Computed values

interstitial hydrogen near the SiO2-on-Si0.75Ge0.25(001) interface, Si0.75Ge0.25 strained to Si, on the a-SiO2 side, 2.0 Å from interface 2, bonds: 1 O at charge +1, 1 H at charge -1 | r2SCAN (remark: one site in one model; shallow levels aren't counted; the defect moves or rebonds away from this site; its depth differs with its charge) | stable charge state q at E_F = E_V (Si0.75Ge0.25) 1 e | stable defect charge state at E_F = E_C of Si0.75Ge0.25 -1 e